Q: What does LAK on r2SCAN geometries give for an O atom (bonded to 2 Ga and 1 Zn; 3.95 Å from the defect) at interstitial H (charge +1; as a hydroxyl; nearest metals In at 2.6 Å, Zn at 2.6 Å, Ga at 2.7 Å, In at 2.8 Å and Zn at 2.8 Å) in low-density amorphous InGaZnO4 (5.24 g/cm³) (remark: such values missed their lab check; a learned potential made the glass)?
A: The ¹⁷O quadrupolar coupling constant C_Q is 5.07 MHz.

Task: estimate the transition-state theory with Eckart tunneling on PBE0-D3(BJ)//ωB97X-D3(BJ) result for the formation of ZrCl3 and SiH3Cl from ZrCl4 and SiH3 via gas-phase abstraction (remark: not checked against measurements).
Answer: log10(k_∞/cm³ molecule⁻¹ s⁻¹) at 100 °C -13.7, log10(k_∞/cm³ molecule⁻¹ s⁻¹) at 200 °C -13.4, log10(k_∞/cm³ molecule⁻¹ s⁻¹) at 300 °C -13.2 and log10(k_∞/cm³ molecule⁻¹ s⁻¹) at 400 °C -13.0

Task: estimate the r2SCAN+rVV10 result for wurtzite-type AlN with lithium substituted on 12.5% and phosphorus on 12.5% of the cation sites (fully relaxed, single Al36Li6P6N48 SQS).
Answer: CN_eff(Al) 3.7, mean bond length around Al 1.870 angstrom, CN_eff(P) 3.8, mean bond length around P 1.671 angstrom, CN_eff(Li) 3.6 and mean bond length around Li 1.981 angstrom

Task: estimate the vdW-DF2 result for O2 at bare θ-TaN(0001) with Ta termination (coverage 1.12 per nm², reacted: split into 2 × O (on Ta), 1 O-O bond opened) (remark: the surface is metastable, as it has a lower form).
Answer: shortest O_ads–Ta_surf bond distance 2.07 angstrom